{"compound": "α-tin selenide", "space_group": "#62", "method": "an optimally tuned hybrid with spin-orbit coupling", "computed band gap [eV]": 0.87, "experiment": "band gap 0.9 eV (orthorhombic)"}
{"compound": "Na4PbTi3(CN2)8", "space_group": "R-3m", "method": "r2SCAN meta-GGA", "computed band gap [eV]": 0.00}